Relaxed structures from a DFT study of interstitial Mo in GaAl7N8 (Cm)

They can include metastable forms and reference structures, such as a clean host or a free molecule. Learned potentials proposed many of the starting structures, and made any amorphous part.

A periodic cell (Al28Ga4MoN32, charge +4, atomic moments summing to 1.7 μB), relaxed in r2SCAN with forces of up to 0.28 eV/Å left:
65
Lattice="-5.0094 -6.2314 -5.3961 5.0094 -6.2314 5.3961 -5.0098 -6.2314 5.3975" pbc="T T T"
Al -4.847 -7.611 -2.545
N -4.467 -9.345 -1.887
Al -2.521 -9.345 -1.764
Al -2.501 -6.173 -1.762
N -4.399 -6.118 -1.707
N -1.983 -12.459 0.02
N -6.972 -12.43 0.004
Al -5.089 -12.447 0.039
Ga -0.05 -12.442 0.007
N -7.004 -9.345 0.033
Ga -5.072 -9.346 0.031
N -1.954 -9.345 0.019
Al -0.052 -9.345 0.048
N -1.983 -6.232 0.02
Ga -0.05 -6.249 0.008
N -2.151 -3.114 0.098
Al -7.555 -10.889 0.941
N -4.434 -10.939 0.904
Al -2.545 -10.895 0.894
N 0.582 -10.884 0.941
N -4.434 -7.752 0.903
Al -2.545 -7.796 0.894
N 0.582 -7.807 0.941
Al -2.744 -4.82 0.885
N 0.586 -4.608 0.968
N 0.586 -1.619 0.968
Mo -0.917 -3.114 1.569
N -1.901 -14.065 2.672
N -6.924 -10.88 2.732
Al -5.031 -10.9 2.687
N -1.898 -10.947 2.673
Al -0.02 -10.886 2.704
Al -5.031 -7.789 2.687
Al -0.02 -7.804 2.704
N -1.898 -7.743 2.673
N -1.902 -4.626 2.673
N -6.992 -13.997 2.758
Al -5.091 -14.015 2.773
Al 0.163 -4.848 2.852
Al -2.421 -9.345 3.419
N -4.331 -9.345 3.469
N -4.494 -15.577 3.633
N -4.418 -12.456 3.575
Al -2.535 -12.44 3.611
N 0.548 -9.345 3.592
Al 2.451 -9.345 3.588
Al -2.535 -6.251 3.611
Al 2.508 -6.286 3.634
N -4.418 -6.235 3.575
Al -2.642 -15.577 3.717
N 0.61 -6.341 3.69
Al -4.105 -9.345 5.234
N -1.962 -12.492 5.4
Al -0.079 -12.475 5.436
N -2.154 -9.345 5.379
Ga -0.085 -9.345 5.4
Al -2.546 -14.032 6.337
Al 2.265 -7.639 6.281
Al -2.443 -10.985 6.365
N 0.432 -10.933 6.366
N 0.432 -7.758 6.366
Al -2.443 -7.705 6.365
N -1.915 -14.041 8.128
N -1.983 -10.925 8.155
Al -0.082 -10.907 8.169

A periodic cell (Al28Ga4MoN32, charge +4, atomic moments summing to 1.8 μB), relaxed in r2SCAN with forces of up to 0.21 eV/Å left:
65
Lattice="-5.0094 -6.2314 -5.3961 5.0094 -6.2314 5.3961 -5.0098 -6.2314 5.3975" pbc="T T T"
Al -5.098 -7.737 -2.711
N -4.528 -9.271 -1.791
Al -2.676 -9.271 -1.776
N -4.505 -6.21 -1.794
Al -2.616 -6.197 -1.771
N -1.917 -9.425 -0.062
N -1.878 -2.988 -0.064
Ga -0.04 -12.431 -0.019
Al -0.017 -9.361 0.048
N -7.023 -9.34 0.014
Ga -5.093 -9.322 0.045
N -2.07 -6.227 0.107
N -6.888 -12.445 0.155
Al -4.994 -12.45 0.169
Al -2.457 -7.953 0.827
Al -1.723 -4.533 0.81
Al -2.545 -10.92 0.911
N 0.567 -10.876 0.925
N 0.529 -7.822 0.938
N 0.328 -4.596 0.872
N 0.587 -1.519 0.928
Al -7.566 -10.891 0.961
N -4.426 -10.875 0.959
N -4.384 -7.637 0.967
Al -3.42 -6.018 1.836
Al -5.081 -13.956 2.713
N -1.968 -14.014 2.692
Al -5.084 -10.865 2.723
N -1.96 -10.875 2.695
Al -0.071 -10.902 2.7
Al -0.038 -7.852 2.692
Al -5.176 -7.826 2.704
N -1.977 -7.739 2.653
N -1.977 -4.726 2.662
N -6.977 -14.009 2.764
N -6.976 -10.889 2.756
Al 0.082 -4.619 2.753
N -4.461 -6.214 3.446
Al -2.538 -15.559 3.593
N -4.466 -12.422 3.555
Al -2.576 -12.446 3.555
N 0.541 -9.361 3.59
N -4.458 -9.3 3.559
Al -2.576 -9.327 3.58
Al 2.428 -9.339 3.601
Al 2.311 -6.283 3.633
N -4.449 -15.474 3.658
N 0.333 -6.251 3.661
Al -1.864 -6.246 3.766
Ga -5.041 -12.549 5.348
Al -0.197 -12.466 5.313
Al -4.983 -9.171 5.315
N -2.069 -12.453 5.382
Ga -0.069 -9.351 5.416
N -2.05 -9.329 5.405
N 2.985 -6.226 5.369
Al -2.701 -10.889 6.212
Al -2.601 -14.018 6.289
Al 2.456 -7.781 6.308
N 0.441 -11.015 6.38
Al -2.548 -7.764 6.357
N 0.571 -7.795 6.357
N -2.038 -13.998 8.084
N -2.367 -10.904 8.076
Mo -0.357 -10.761 8.198

A periodic cell (Al28Ga4MoN32, charge +1, atomic moments summing to 0.9 μB), relaxed in r2SCAN with forces of up to 0.28 eV/Å left:
65
Lattice="-5.0094 -6.2314 -5.3961 5.0094 -6.2314 5.3961 -5.0098 -6.2314 5.3975" pbc="T T T"
Al -5.005 -7.764 -2.709
Al -2.438 -9.308 -1.784
N -4.321 -9.218 -1.756
N -4.457 -6.232 -1.811
Al -2.546 -6.232 -1.829
Al -2.438 -3.157 -1.784
N -6.917 -12.464 0.018
Ga -0.025 -12.464 0.014
N -1.896 -9.357 0.008
Al -0.003 -9.364 0.011
N -6.981 -9.35 -0.004
Ga -5.045 -9.334 0.028
Al -4.992 -6.232 0.007
N -2.188 -6.232 -0.041
N -1.896 -3.108 0.008
Al -0.003 -3.101 0.011
Al -7.52 -10.91 0.903
N -4.397 -10.93 0.883
Al -2.505 -10.902 0.894
N 0.613 -10.885 0.918
Al -2.596 -7.848 0.865
Al -2.596 -4.617 0.865
N 0.613 -1.58 0.918
N 0.647 -7.895 0.966
N -4.465 -7.768 0.96
N 0.648 -4.57 0.966
Mo -0.829 -6.232 1.69
Al -5.009 -14.042 2.645
Al -5.009 -10.886 2.645
N -6.892 -14.003 2.684
N -1.882 -14.042 2.68
N -6.892 -10.924 2.684
N -1.882 -10.886 2.68
Al 0.004 -10.932 2.687
Al -5.026 -7.792 2.735
N -1.904 -7.845 2.732
N -1.904 -4.619 2.732
Al 0.121 -8.001 2.818
Al 0.121 -4.463 2.818
N -4.288 -12.464 3.375
Al -2.388 -12.464 3.533
N -4.431 -15.562 3.603
Al -2.532 -15.556 3.597
N 0.688 -9.478 3.64
N -4.431 -9.366 3.603
Al -2.532 -9.372 3.597
N -4.407 -6.232 3.576
N 0.566 -6.232 3.573
Al 2.492 -6.232 3.598
Al -2.539 -6.232 3.66
Ga -4.655 -12.463 5.139
N -1.945 -12.464 5.391
Ga -0.036 -9.362 5.424
N -1.971 -9.346 5.392
Al -0.011 -6.233 5.391
N 3.035 -6.232 5.394
Al -2.472 -14.039 6.327
Al -2.472 -10.889 6.327
Al -2.51 -7.787 6.299
N 0.613 -7.766 6.28
Al 2.504 -7.794 6.29
N 0.544 -10.929 6.356
N -1.915 -14.026 8.127
N -1.915 -10.901 8.127
Al -0.016 -10.904 8.131

A periodic cell (Al28Ga4MoN32, charge +6), relaxed in DD-RSH-CAM with forces of up to 0.25 eV/Å left:
65
Lattice="-5.0094 -6.2314 -5.3961 5.0094 -6.2314 5.3961 -5.0098 -6.2314 5.3975" pbc="T T T"
Al -5.092 -7.746 -2.698
N -4.483 -9.293 -1.8
Al -2.634 -9.244 -1.769
N -4.515 -6.208 -1.782
Al -2.627 -6.179 -1.766
N -1.921 -9.439 -0.059
N -1.875 -2.99 -0.059
N -7.029 -9.342 -0.003
Ga -5.093 -9.341 0.03
N -6.87 -12.439 0.148
Ga -0.109 -12.425 0.098
Al -0.04 -9.393 0.054
N -2.089 -6.21 0.135
Al -4.972 -12.432 0.201
Al -2.439 -7.973 0.809
Al -1.685 -4.524 0.805
Al -2.562 -10.914 0.933
N 0.571 -10.875 0.937
N 0.514 -7.845 0.901
N 0.351 -4.593 0.887
N 0.581 -1.51 0.935
Al -7.557 -10.892 0.965
N -4.432 -10.857 0.977
N -4.372 -7.609 0.984
Al -3.313 -6.093 1.823
N -2.004 -7.687 2.646
N -1.971 -14.031 2.706
Al -5.114 -13.942 2.698
Al -5.09 -10.867 2.738
N -1.967 -10.864 2.706
Al -0.08 -10.895 2.717
Al -5.215 -7.864 2.671
Al -0.022 -7.853 2.659
N -1.995 -4.744 2.656
Al 0.05 -4.604 2.749
N -6.989 -13.984 2.766
N -6.979 -10.887 2.76
N -4.609 -6.142 3.42
N -4.511 -15.589 3.587
Al -2.525 -15.571 3.589
N -4.469 -12.441 3.557
Al -2.576 -12.446 3.551
N -4.466 -9.282 3.559
Al -2.592 -9.31 3.57
N 0.532 -9.348 3.591
Al 2.426 -9.348 3.606
Al 2.322 -6.315 3.653
N 0.353 -6.233 3.65
Al -1.739 -6.238 3.776
Ga -5.032 -12.549 5.346
Al -0.217 -12.507 5.3
Al -4.98 -9.152 5.312
N -2.074 -12.453 5.387
N -2.067 -9.309 5.401
Ga -0.122 -9.254 5.367
N 2.955 -6.227 5.39
Al -2.693 -10.88 6.175
Al -2.613 -14.028 6.276
Al 2.453 -7.796 6.324
N 0.371 -11 6.447
N 0.571 -7.793 6.367
Al -2.556 -7.74 6.357
N -2.062 -14.004 8.074
N -2.143 -10.896 8.078
Mo -0.271 -10.836 8.129

A periodic cell (Al28Ga4MoN32, charge +5, net moment 1 μB), relaxed in DD-RSH-CAM with forces of up to 0.16 eV/Å left:
65
Lattice="-5.0094 -6.2314 -5.3961 5.0094 -6.2314 5.3961 -5.0098 -6.2314 5.3975" pbc="T T T"
Al -5.094 -7.739 -2.707
N -4.506 -9.285 -1.798
Al -2.66 -9.252 -1.769
N -4.51 -6.21 -1.782
Al -2.621 -6.187 -1.765
N -1.923 -9.422 -0.059
N -1.871 -2.995 -0.059
Ga -0.068 -12.429 0.02
N -7.023 -9.344 0.005
Ga -5.09 -9.33 0.041
N -6.879 -12.445 0.141
Al -0.032 -9.376 0.059
N -2.081 -6.213 0.125
Al -4.982 -12.443 0.182
Al -2.451 -7.95 0.832
Al -1.689 -4.534 0.811
Al -2.551 -10.918 0.921
N 0.57 -10.877 0.928
N 0.526 -7.838 0.92
N 0.341 -4.597 0.884
N 0.587 -1.511 0.93
Al -7.559 -10.894 0.96
N -4.428 -10.869 0.966
N -4.38 -7.621 0.975
Al -3.417 -6.021 1.828
N -1.968 -14.024 2.696
Al -5.097 -13.944 2.7
Al -5.082 -10.864 2.73
N -1.962 -10.873 2.7
Al -0.073 -10.901 2.707
Al -0.026 -7.861 2.678
Al -5.191 -7.828 2.692
N -1.978 -7.725 2.656
N -1.988 -4.739 2.656
N -6.981 -14 2.763
N -6.974 -10.894 2.755
Al 0.059 -4.614 2.754
N -4.562 -6.146 3.424
Al -2.574 -12.448 3.55
Al -2.517 -15.567 3.59
N -4.461 -15.544 3.617
N -4.467 -12.434 3.556
N 0.542 -9.36 3.594
Al 2.433 -9.351 3.603
N -4.461 -9.284 3.557
Al -2.58 -9.321 3.575
Al 2.318 -6.313 3.641
N 0.35 -6.242 3.652
Al -1.801 -6.249 3.759
Ga -5.033 -12.554 5.348
Al -0.212 -12.48 5.313
Al -4.976 -9.159 5.314
N -2.077 -12.46 5.38
N -2.062 -9.324 5.403
Ga -0.091 -9.321 5.398
N 2.97 -6.226 5.376
Al -2.695 -10.891 6.187
Al -2.603 -14.029 6.283
Al 2.458 -7.789 6.313
N 0.361 -10.998 6.435
Al -2.549 -7.756 6.351
N 0.571 -7.796 6.36
N -2.048 -14.009 8.078
N -2.238 -10.905 8.076
Mo -0.345 -10.752 8.19

A periodic cell (Al28Ga4MoN32, charge +4, net moment 2 μB), relaxed in DD-RSH-CAM with forces of up to 0.16 eV/Å left:
65
Lattice="-5.0094 -6.2314 -5.3961 5.0094 -6.2314 5.3961 -5.0098 -6.2314 5.3975" pbc="T T T"
Al -4.978 -7.761 -2.739
N -4.408 -6.2 -1.85
Al -2.523 -6.212 -1.854
N -4.356 -9.292 -1.834
Al -2.474 -9.322 -1.836
N -1.814 -9.436 -0.079
N -1.789 -2.879 -0.142
Ga -9.976 -12.412 0.001
Al -4.922 -12.434 0.045
N -6.915 -9.306 0
Ga -4.981 -9.328 -0.015
N -1.943 -6.299 0.019
N -6.813 -12.432 0.127
Al -2.322 -7.993 0.806
Mo -1.907 -4.515 0.823
Al -7.453 -10.859 0.945
N -4.348 -10.88 0.919
Al -2.461 -10.908 0.882
N 0.687 -10.855 0.892
N 0.621 -7.818 0.913
N -4.303 -7.642 0.932
N 0.413 -4.589 0.894
N 0.697 -1.516 0.893
Al -3.482 -6.183 1.75
N -1.93 -7.679 2.641
N -6.871 -13.998 2.728
Al -4.978 -13.985 2.687
N -1.863 -14.011 2.663
N -6.879 -10.866 2.746
Al -4.976 -10.881 2.691
N -1.86 -10.861 2.662
Al 0.029 -10.867 2.654
Al -5.075 -7.849 2.717
Al 0.034 -7.745 2.689
N -1.86 -4.694 2.781
Al 0.102 -4.645 2.784
N -4.291 -6.191 3.439
N -4.356 -12.434 3.522
Al -2.469 -12.426 3.529
N -4.352 -9.318 3.55
N 0.613 -9.313 3.543
Al 2.491 -9.284 3.509
N -4.383 -15.537 3.583
Al -2.502 -15.507 3.61
Al -2.467 -9.327 3.557
N 0.61 -6.216 3.614
Al 2.511 -6.208 3.574
Al -2.317 -6.234 3.824
Al -0.091 -12.417 5.246
Ga -4.906 -12.521 5.327
Al -4.857 -9.194 5.314
N 3.117 -6.19 5.345
Al -4.925 -15.591 5.375
N -1.951 -12.422 5.356
N -1.937 -9.321 5.378
Ga 0.04 -9.319 5.379
Al -2.497 -13.989 6.27
N 0.706 -10.977 6.332
Al -2.533 -10.869 6.257
Al -2.433 -7.767 6.345
N 0.655 -7.756 6.313
Al 2.526 -7.687 6.288
N -1.901 -13.972 8.047
N -1.941 -10.881 8.044
Al -0.082 -10.768 8.116

A periodic cell (Al28Ga4MoN32, charge +2, net moment 2 μB), relaxed in DD-RSH-CAM:
65
Lattice="-5.0094 -6.2314 -5.3961 5.0094 -6.2314 5.3961 -5.0098 -6.2314 5.3975" pbc="T T T"
Al -4.919 -7.575 -2.576
N -4.476 -9.345 -1.907
Al -2.54 -9.345 -1.783
Al -2.503 -6.178 -1.761
N -4.4 -6.114 -1.705
N -1.994 -12.467 0.025
Ga -0.047 -12.456 0.018
N -6.96 -12.424 0.003
Al -5.08 -12.447 0.045
N -7.004 -9.345 0.007
Ga -5.067 -9.345 0.001
N -1.958 -9.345 0.008
Al -0.045 -9.345 0.028
N -1.994 -6.223 0.025
Ga -0.047 -6.235 0.018
N -2.25 -3.114 0.07
Al -7.556 -10.881 0.926
N -4.434 -10.93 0.909
Al -2.542 -10.901 0.897
N 0.576 -10.869 0.933
N -4.434 -7.761 0.909
Al -2.542 -7.789 0.897
N 0.576 -7.821 0.933
Al -2.715 -4.755 0.894
N 0.641 -4.694 0.983
N 0.641 -1.534 0.983
Mo -0.83 -3.114 1.573
N -1.923 -14.005 2.694
N -6.93 -10.883 2.718
Al -5.033 -10.897 2.695
N -1.904 -10.931 2.679
Al -0.022 -10.877 2.7
Al -5.033 -7.793 2.695
N -1.904 -7.759 2.679
Al -0.022 -7.813 2.7
N -1.923 -4.685 2.694
N -6.967 -13.997 2.764
Al -5.074 -14.01 2.771
Al 0.091 -4.884 2.82
N -4.337 -9.345 3.496
Al -2.435 -9.345 3.457
N -4.468 -15.577 3.623
Al -2.586 -15.577 3.643
Al -2.537 -12.45 3.603
N -4.426 -12.448 3.58
N 0.537 -9.345 3.582
Al 2.463 -9.345 3.625
Al 2.506 -6.281 3.635
N -4.426 -6.243 3.58
Al -2.537 -6.24 3.603
N 0.61 -6.345 3.691
Al -4.176 -9.345 5.289
N -1.951 -12.497 5.399
Al -0.07 -12.475 5.441
N -2.165 -9.345 5.394
Ga -0.043 -9.345 5.412
Al -2.547 -14.04 6.322
Al 2.295 -7.704 6.29
Al -2.453 -10.994 6.37
N 0.434 -10.948 6.371
Al -2.453 -7.697 6.37
N 0.434 -7.742 6.371
N -1.921 -14.039 8.114
N -1.958 -10.925 8.161
Al -0.064 -10.911 8.167

A periodic cell (Al28Ga4MoN32, charge +1, net moment 1 μB), relaxed in DD-RSH-CAM:
65
Lattice="-5.0094 -6.2314 -5.3961 5.0094 -6.2314 5.3961 -5.0098 -6.2314 5.3975" pbc="T T T"
Al -4.938 -7.6 -2.586
N -4.455 -9.345 -1.868
Al -2.536 -9.345 -1.779
Al -2.507 -6.183 -1.765
N -4.403 -6.126 -1.717
Al -5.069 -12.451 0.041
N -1.992 -12.463 0.022
Ga -0.046 -12.461 0.017
N -6.952 -12.431 0.007
N -7.004 -9.345 0.013
Ga -5.063 -9.345 0.004
N -1.955 -9.345 0.016
Al -0.044 -9.345 0.027
N -1.992 -6.228 0.022
Ga -0.046 -6.229 0.017
N -2.307 -3.114 0.02
Al -7.555 -10.889 0.92
N -4.433 -10.931 0.916
Al -2.543 -10.905 0.902
N 0.576 -10.868 0.928
N -4.434 -7.76 0.916
Al -2.543 -7.786 0.902
N 0.576 -7.822 0.929
Al -2.666 -4.722 0.886
N 0.656 -4.712 0.97
N 0.656 -1.516 0.971
Mo -0.842 -3.114 1.63
N -1.955 -13.982 2.723
N -6.935 -10.887 2.709
Al -5.039 -10.898 2.698
N -1.911 -10.926 2.684
Al -0.029 -10.886 2.695
Al -5.039 -7.793 2.698
N -1.911 -7.764 2.684
Al -0.029 -7.805 2.695
N -1.955 -4.708 2.723
N -6.953 -14.001 2.764
Al -5.059 -14.009 2.762
Al 0.071 -4.859 2.81
N -4.345 -9.345 3.499
Al -2.44 -9.345 3.481
N -4.468 -15.577 3.624
Al -2.582 -15.577 3.642
N -4.432 -12.442 3.58
Al -2.542 -12.45 3.606
N 0.52 -9.345 3.557
Al 2.447 -9.345 3.614
Al 2.502 -6.276 3.631
N -4.432 -6.248 3.58
Al -2.542 -6.241 3.607
N 0.606 -6.333 3.679
Al -4.234 -9.345 5.303
N -1.943 -12.491 5.403
Al -0.06 -12.471 5.437
N -2.158 -9.345 5.398
Ga 0.007 -9.345 5.411
Al -2.546 -14.033 6.316
Al 2.343 -7.737 6.282
Al -2.457 -10.985 6.368
N 0.458 -10.954 6.368
Al -2.457 -7.705 6.368
N 0.458 -7.736 6.368
N -1.926 -14.035 8.105
N -1.944 -10.921 8.16
Al -0.05 -10.913 8.158

A periodic cell (Al28Ga4MoN32), relaxed in DD-RSH-CAM with forces of up to 0.34 eV/Å left:
65
Lattice="-5.0094 -6.2314 -5.3961 5.0094 -6.2314 5.3961 -5.0098 -6.2314 5.3975" pbc="T T T"
Al -4.977 -7.799 -2.662
Al -2.414 -3.334 -1.954
N -4.393 -9.344 -1.827
Al -2.509 -9.322 -1.792
Al -2.535 -6.267 -1.795
N -4.427 -6.248 -1.793
N -6.999 -9.367 0.037
Ga -5.044 -9.353 0.002
N -1.933 -9.352 0.008
Al -0.025 -9.362 0.027
N -1.994 -6.232 0.005
Ga -0.04 -6.218 0.032
N -1.947 -3.125 0.003
Al -0.039 -3.11 -0.016
Al -7.551 -10.953 0.877
N -4.423 -10.933 0.901
Al -2.55 -10.91 0.896
N 0.574 -10.929 0.881
N -4.436 -7.756 0.916
Al -2.541 -7.796 0.899
N 0.565 -7.817 0.914
Al -2.551 -4.664 0.894
N 0.58 -4.608 0.908
N 0.57 -1.594 0.921
N -6.849 -11.053 2.627
N -6.941 -14.024 2.706
Al -4.971 -10.961 2.68
Al -0.038 -10.968 2.657
N -1.949 -10.927 2.697
Al -5.052 -7.79 2.684
N -1.94 -7.803 2.686
Al -0.049 -7.814 2.695
N -1.953 -4.655 2.697
Al -0.044 -4.627 2.677
Al -5.035 -14.013 2.777
N -1.842 -14.032 2.858
N 0.688 -9.492 3.358
N -4.427 -6.233 3.527
N 0.592 -6.103 3.504
Al 2.53 -6.027 3.467
N -4.43 -15.58 3.639
Al -2.54 -15.596 3.647
N -4.394 -12.463 3.623
N -4.467 -9.355 3.575
Al -2.552 -9.351 3.568
Al -2.516 -6.24 3.573
Al -2.515 -12.457 3.653
Mo 1.584 -7.814 4.507
N -1.931 -12.451 5.437
Al -0.022 -12.453 5.401
N -1.996 -9.336 5.366
Ga -0.064 -9.322 5.366
N -1.94 -6.257 5.37
Ga 4.964 -6.256 5.358
Al -0.044 -6.243 5.401
N 2.995 -6.238 5.388
Al -2.562 -14.023 6.307
Al -2.538 -10.877 6.276
N 0.578 -10.914 6.292
Al -2.533 -7.79 6.299
N 0.673 -7.672 6.527
Al 2.573 -7.775 6.559
N -1.855 -10.795 8.033
N -1.959 -14.021 8.097
Al 0.029 -10.866 8.075

A periodic cell (Al28Ga4MoN32, charge -1, net moment 1 μB), relaxed in DD-RSH-CAM with forces of up to 0.48 eV/Å left:
65
Lattice="-5.0094 -6.2314 -5.3961 5.0094 -6.2314 5.3961 -5.0098 -6.2314 5.3975" pbc="T T T"
Al -4.998 -7.787 -2.727
N -4.471 -6.241 -1.868
Al -2.563 -6.222 -1.853
Al -2.438 -9.31 -1.774
Al -2.44 -3.161 -1.784
N -4.317 -9.224 -1.745
N -1.905 -9.363 0.02
N -6.981 -9.336 -0.007
Ga -5.054 -9.337 0.032
Al 0.001 -9.32 0.04
N -2.486 -6.263 -0.034
Al -4.812 -6.242 0.025
Al -0.005 -3.152 0.005
N -1.913 -3.103 0.02
Al -7.54 -10.901 0.865
N -4.406 -10.934 0.879
Al -2.511 -10.912 0.908
N 0.597 -10.899 0.893
Al -2.594 -7.854 0.91
Al -2.573 -4.646 0.902
N 0.613 -1.592 0.897
N -4.468 -7.822 0.996
N 0.712 -4.519 1.048
N 0.661 -7.961 1.052
Mo -0.779 -6.252 1.62
N -6.919 -10.912 2.631
N -1.863 -14.054 2.68
N -6.881 -14.003 2.68
Al -4.981 -14.033 2.654
Al -5.009 -10.899 2.661
N -1.871 -10.894 2.688
Al 0.008 -10.928 2.67
Al -5.026 -7.792 2.742
Al 0.11 -8.028 2.811
N -1.867 -7.876 2.752
N -1.875 -4.602 2.76
Al 0.093 -4.47 2.82
N -4.198 -12.495 3.306
N -4.431 -15.555 3.619
Al -2.528 -15.555 3.604
Al -2.36 -12.48 3.583
Al -2.517 -9.377 3.605
N -4.406 -9.345 3.59
N -4.385 -6.234 3.57
Al -2.501 -6.242 3.593
N 0.566 -6.245 3.57
Al 2.483 -6.239 3.603
N 0.691 -9.499 3.662
Ga -5.02 -12.068 4.922
N -1.852 -12.467 5.414
N -1.955 -9.359 5.401
Ga -0.025 -9.375 5.434
N -1.913 -6.238 5.39
Al -0.013 -6.237 5.385
N 3.04 -6.236 5.4
Ga 4.995 -6.245 5.395
Al -2.516 -14.008 6.324
Al -2.451 -10.922 6.339
Al -2.509 -7.798 6.285
N 0.606 -7.772 6.272
Al 2.497 -7.792 6.301
N 0.557 -10.893 6.404
N -1.905 -14.025 8.143
N -1.893 -10.907 8.156
Al -0.005 -10.899 8.155

A periodic cell (Al28Ga4MoN32, charge -2), relaxed in DD-RSH-CAM with forces of up to 0.43 eV/Å left:
65
Lattice="-5.0094 -6.2314 -5.3961 5.0094 -6.2314 5.3961 -5.0098 -6.2314 5.3975" pbc="T T T"
Al -4.982 -7.792 -2.734
N -4.449 -6.244 -1.881
Al -2.531 -6.191 -1.855
Al -2.438 -9.308 -1.771
Al -2.443 -3.162 -1.788
N -4.315 -9.23 -1.735
N -1.974 -12.462 0.009
N -1.909 -9.366 0.023
N -6.987 -9.329 -0.024
Ga -5.059 -9.345 0.046
Al -0.005 -9.314 0.039
N -2.521 -6.28 -0.017
Al -4.765 -6.247 0.02
N -1.939 -3.074 0.022
Ga -0.016 -0.031 -0.006
Al -7.56 -10.894 0.831
N -4.416 -10.938 0.905
Al -2.52 -10.912 0.923
N 0.581 -10.904 0.875
Al -2.591 -7.864 0.927
Al -2.548 -4.644 0.898
N 0.612 -1.616 0.883
N -4.465 -7.829 0.998
N 0.663 -7.979 1.069
N 0.719 -4.532 1.08
Mo -0.777 -6.27 1.641
N -6.968 -10.88 2.571
N -1.841 -14.057 2.677
N -6.878 -14 2.682
Al -4.969 -14.026 2.664
Al -5.037 -10.905 2.724
N -1.859 -10.898 2.692
Al 0.018 -10.934 2.664
Al -5.026 -7.783 2.734
Al 0.107 -8.026 2.817
N -1.854 -7.89 2.758
N -1.865 -4.598 2.764
Al 0.094 -4.476 2.825
N -4.159 -12.531 3.305
N -4.426 -15.561 3.618
Al -2.521 -15.548 3.591
Al -2.357 -12.489 3.593
Al -2.51 -9.38 3.605
N -4.375 -9.299 3.565
N -4.376 -6.229 3.563
Al -2.485 -6.248 3.578
N 0.571 -6.247 3.588
Al 2.482 -6.235 3.608
N 0.686 -9.499 3.663
Ga -5.152 -11.947 4.867
N -1.826 -12.469 5.419
Al -5.035 -9.442 5.365
N -1.951 -9.367 5.405
Ga -0.021 -9.382 5.439
N -1.92 -6.243 5.381
Al -0.021 -6.233 5.399
Al -2.52 -14.001 6.318
Al -2.457 -10.935 6.339
Al -2.513 -7.805 6.284
N 0.597 -7.773 6.272
Al 2.49 -7.78 6.312
N 0.578 -10.891 6.411
N -1.908 -14.016 8.144
N -1.885 -10.906 8.161
Al -0.001 -10.897 8.154

A periodic cell (Al28Ga4MoN32, charge -3, net moment 1 μB), relaxed in DD-RSH-CAM:
65
Lattice="-5.0094 -6.2314 -5.3961 5.0094 -6.2314 5.3961 -5.0098 -6.2314 5.3975" pbc="T T T"
Al -4.94 -7.785 -2.738
N -4.42 -6.233 -1.886
Al -2.45 -9.312 -1.785
Al -2.428 -6.224 -1.821
Al -2.453 -3.15 -1.788
N -4.321 -9.23 -1.723
Al -5.03 -12.464 0.017
N -1.98 -12.464 0.018
N -1.927 -9.37 0.02
N -6.982 -9.316 -0.023
Al -0.02 -9.238 0.012
Al -4.701 -6.234 0.036
Al -0.022 -3.238 0.001
N -1.929 -3.095 0.019
Ga -5.059 -9.339 0.05
N -2.626 -6.236 0.053
Al -7.56 -10.878 0.834
N -4.426 -10.926 0.894
Al -2.527 -10.916 0.94
N 0.584 -10.869 0.854
Al -2.591 -7.856 0.93
Al -2.588 -4.613 0.928
N 0.589 -1.604 0.856
N -4.472 -7.844 1.024
N 0.698 -7.963 1.104
N 0.701 -4.514 1.098
Mo -0.792 -6.235 1.638
N -6.954 -14.062 2.591
N -6.968 -10.853 2.576
N -1.795 -14.067 2.677
Al -5.02 -13.975 2.732
Al -5.031 -10.949 2.733
N -1.796 -10.863 2.679
Al 0.069 -10.913 2.659
Al 0.09 -8.003 2.832
N -1.876 -7.886 2.77
Al -5.022 -7.806 2.76
N -1.876 -4.581 2.768
Al 0.09 -4.467 2.828
N -4.004 -12.467 3.161
N -4.411 -15.562 3.605
Al -2.52 -15.529 3.594
Al -2.265 -12.466 3.575
N -4.406 -9.358 3.598
Al -2.519 -9.398 3.596
N -4.382 -6.232 3.562
Al -2.488 -6.234 3.574
N 0.575 -6.234 3.599
Al 2.482 -6.232 3.617
N 0.687 -9.47 3.678
Ga -5.224 -12.417 4.736
N -1.805 -12.465 5.423
N -1.972 -9.38 5.379
Ga -0.048 -9.36 5.449
N -1.925 -6.233 5.376
Ga 4.986 -6.237 5.391
Al -2.546 -7.817 6.238
Al -2.49 -13.99 6.327
Al -2.484 -10.94 6.328
N 0.584 -7.772 6.29
Al 2.483 -7.781 6.334
N 0.54 -10.855 6.423
N -1.897 -14.009 8.161
N -1.896 -10.916 8.162
Al -0.013 -10.888 8.16
